Computed values

Formula, Symmetry, Case, Functional, Remark, Result
CdMg₃Te₄, Pmm2, -, DFT-PBEsol, without LO-TO splitting, highest optical phonon frequency at Γ 272 1/cm
A15 GeV₃, -, +5.4% [110]/[001] shear strain, LDA+SOC, -, density of states N(E) averaged over approximately E_F ± 0.2 eV 1.453 states/eV per atom
GdScGa, I4/mmm, on the lattice of GdScSi, DFT-PBEsol, -, magnetic moment per atom 2.44 μB per atom
Hf3NbCN2, Imm2, -, DFT-PBEsol, -, density of states N(E) averaged over approximately E_F ± 0.2 eV 0.440 states/eV per atom